Computed values

crystal; symmetry; theory; result
Rb2Y2HfSe6; C2/m; r²SCAN+rVV10; "mean Bader basin volume (Rb) 28.9 Å³; mean Bader basin volume (Y) 15.1 Å³; mean Bader basin volume (Hf) 13.4 Å³; mean Bader basin volume (Se) 37.9 Å³"
SrNi4P3; P4/mmm; r²SCAN; "mean Bader basin volume (Sr) 18.1 Å³; mean Bader basin volume (Ni) 11.5 Å³; mean Bader basin volume (P) 18.6 Å³"
Li2PbMnF6; R3; r²SCAN+U; "mean Bader basin volume (Li) 2.9 Å³; mean Bader basin volume (Pb) 19.7 Å³; mean Bader basin volume (Mn) 10.8 Å³; mean Bader basin volume (F) 13.6 Å³"
Co3PdGa4; Pmmm; r²SCAN; "mean Bader basin volume (Co) 12.3 Å³; mean Bader basin volume (Pd) 15.9 Å³; mean Bader basin volume (Ga) 11.8 Å³"
SrLa2Zn6; P6/mmm; r²SCAN; "mean Bader basin volume (Sr) 19.3 Å³; mean Bader basin volume (La) 24.4 Å³; mean Bader basin volume (Zn) 23.6 Å³"
C10H12AgF4N2NbO3; Cmme; r²SCAN+rVV10; "mean Bader basin volume (Ag) 22.4 Å³; mean Bader basin volume (Nb) 8.8 Å³; mean Bader basin volume (C) 10.5 Å³; mean Bader basin volume (O) 19.5 Å³; mean Bader basin volume (N) 13.6 Å³; mean Bader basin volume (H) 5.0 Å³"
SrZr(PO4)2; P-3m1; r²SCAN; "mean Bader basin volume (Sr) 17.5 Å³; mean Bader basin volume (Zr) 10.0 Å³; mean Bader basin volume (P) 2.7 Å³; mean Bader basin volume (O) 16.5 Å³"
Sc3Cu4Ge4; Immm; r²SCAN; "mean Bader basin volume (Sc) 11.3 Å³; mean Bader basin volume (Cu) 14.0 Å³; mean Bader basin volume (Ge) 20.8 Å³"
Sr3Mn2Sn7; Cmmm; r²SCAN; "mean Bader basin volume (Sr) 20.6 Å³; mean Bader basin volume (Mn) 18.1 Å³; mean Bader basin volume (Sn) 33.9 Å³"
Y6OsBr10; P-1; r²SCAN+rVV10; "mean Bader basin volume (Y) 16.2 Å³; mean Bader basin volume (Os) 37.8 Å³; mean Bader basin volume (Br) 38.7 Å³"
Rb2OsI2Br4; Fmmm; r²SCAN+rVV10; "mean Bader basin volume (Rb) 28.7 Å³; mean Bader basin volume (Os) 16.2 Å³; mean Bader basin volume (I) 43.5 Å³; mean Bader basin volume (Br) 35.9 Å³"
Ag2CuI3; Cmc21; r²SCAN+rVV10; "mean Bader basin volume (Ag) 25.0 Å³; mean Bader basin volume (Cu) 16.7 Å³; mean Bader basin volume (I) 41.1 Å³"
YRh5InAs2; P4/mmm; r²SCAN; "mean Bader basin volume (Y) 14.9 Å³; mean Bader basin volume (Rh) 17.1 Å³; mean Bader basin volume (In) 14.5 Å³; mean Bader basin volume (As) 16.6 Å³"
SnH3SBr3; Pmc21; r²SCAN+rVV10; "mean Bader basin volume (Sn) 23.1 Å³; mean Bader basin volume (H) 5.1 Å³; mean Bader basin volume (S) 25.9 Å³; mean Bader basin volume (Br) 39.4 Å³"
PrFeSi2; Cmcm; r²SCAN; "mean Bader basin volume (Pr) 19.8 Å³; mean Bader basin volume (Fe) 13.8 Å³; mean Bader basin volume (Si) 19.3 Å³"
WC-type MoN; P-6m2; r²SCAN; "mean Bader basin volume (Mo) 11.1 Å³; mean Bader basin volume (N) 9.1 Å³"
TaCrGaC; P-3m1; r²SCAN; "mean Bader basin volume (Ta) 13.8 Å³; mean Bader basin volume (Cr) 9.9 Å³; mean Bader basin volume (Ga) 18.7 Å³; mean Bader basin volume (C) 10.7 Å³"
Pd7As2Se2; C2/m; r²SCAN; "mean Bader basin volume (Pd) 17.2 Å³; mean Bader basin volume (As) 15.9 Å³; mean Bader basin volume (Se) 19.6 Å³"
Mg4Ir7Si6; Im-3m; r²SCAN; "mean Bader basin volume (Mg) 5.3 Å³; mean Bader basin volume (Ir) 21.4 Å³; mean Bader basin volume (Si) 13.5 Å³"
Cs6PtCl2; Pnnm; r²SCAN+rVV10; "mean Bader basin volume (Cs) 63.3 Å³; mean Bader basin volume (Pt) 53.3 Å³; mean Bader basin volume (Cl) 42.0 Å³"
SrPd2Pt3; P6/mmm; r²SCAN; "mean Bader basin volume (Sr) 17.2 Å³; mean Bader basin volume (Pd) 16.6 Å³; mean Bader basin volume (Pt) 20.2 Å³"
ZrPt9Sb2; P4/mmm; r²SCAN; "mean Bader basin volume (Zr) 11.0 Å³; mean Bader basin volume (Pt) 17.5 Å³; mean Bader basin volume (Sb) 16.5 Å³"
SrPt2Au10; Fmmm; r²SCAN; "mean Bader basin volume (Sr) 17.7 Å³; mean Bader basin volume (Pt) 17.8 Å³; mean Bader basin volume (Au) 19.4 Å³"
Li2CaSi; Pmmn; r²SCAN; "mean Bader basin volume (Li) 4.1 Å³; mean Bader basin volume (Ca) 16.6 Å³; mean Bader basin volume (Si) 58.3 Å³"